First-principles data

rev-vdW-DF2 run on hexagonal MoTaTe4 in P-6m2 finished: average volume per atom = 26.1 Å³/atom